Computed values

The recoil ejection of HfF from the surface of fluorinated monoclinic HfO$_{2}$($\bar{1}$11) with 18.3 × 10¹⁴ F atoms/cm² (Hf at z$_{top}$ − 2.72 Å (z$_{top}$ = highest atom), HfF kicked as one unit along the outward normal with its shared ligands, bonded to the surface via 4 Hf-O, 3 Hf-F and 1 F-Hf, A = 1.31 nm², T = 0 K, 22.25 eV recoil, single trajectory, fragment = kicked atoms + ligands that went with them − any that came off) was studied in r2SCAN molecular dynamics (remark: may be off, as the trajectory didn't conserve energy well), where its fragment magnetic moment from atomic-sphere integration, t = 12.83 fs equals 0.00 Bohr magnetons, its fragment magnetic moment from atomic-sphere integration, t = 23.25 fs equals 0.00 Bohr magnetons, its fragment magnetic moment from atomic-sphere integration, t = 36.81 fs equals 0.00 Bohr magnetons, its fragment magnetic moment from atomic-sphere integration, t = 50.22 fs equals 0.00 Bohr magnetons, its fragment magnetic moment from atomic-sphere integration, t = 64.62 fs equals 0.00 Bohr magnetons and its fragment magnetic moment from atomic-sphere integration, t = 79.71 fs equals 0.00 Bohr magnetons.